First-principles data

- cubic Al (space group Fm-3m), V(Al)-N(i) complex: r2SCAN + defect scattering theory residual resistivity per atomic percent in the dilute limit 5.35 μΩ cm per at.%
- SiHF2* dissociation to SiF2* + H* over Si-terminated HfSi(210) (lattice constants b < c < a): r2SCAN+rVV10//rev-vdW-DF2 (remark: not checked against measurements) Δ_rE for separately adsorbed species 0.11 eV